Simulation summary

[r2SCAN meta-GGA] hexagonal Mo1 N6 Ti5 in P-62m, using the W5MoN6 cell parameters: net moment = 0.3 μB/atom
[r2SCAN meta-GGA] cubic Al1 Mn1 Pt1 Rh1 in F-43m: net moment = 1.2 μB/atom